Simulation summary

We ran TASK on an O vacancy with added 2 H near the interface of SiO2 on the polar faces of GaN (2.5 Å into the amorphous SiO2 from interface 1, the Ga face, (0001), of GaN against SiO2) (remark: one site in one model; the passivant doesn't stay bonded at the defect; the defect moves or rebonds away from this site; the same calculation in HSE06 missed its lab check) and found that its (+4/+2) charge transition level above the VBM of GaN is 0.60 eV.
We ran HISS on a near-interface V_O–F defect in the Al₂O₃/GaN(0001) stack (1.1 Å into the amorphous Al2O3 from interface 1, the Ga face, (0001), of GaN against Al2O3) (remark: one site in one model; a metastable level in HSE06; its depth differs with its charge; the same calculation in HSE06 missed its lab check) and found that its (0/-1) charge transition level above the VBM of GaN is 3.78 eV.
We ran HISS on a near-interface N dangling bond back-bonded to two Si for Si₃N₄ on polar GaN faces (5.3 Å into the amorphous Si3N4 from interface 1, the Ga face, (0001), of GaN against Si3N4) (remark: one site in one model; the same calculation in HSE06 missed its lab check) and found that its (+1/0) charge transition level above the VBM of GaN is 2.17 eV and its (0/-1) charge transition level above the VBM of GaN is 2.38 eV.